Calculated properties

Calculations on the (100) surface plane of orthorhombic ordered Hf0.25Ti0.75C [Cmmm] with r²SCAN yield an E_surf of 1.78 J/m².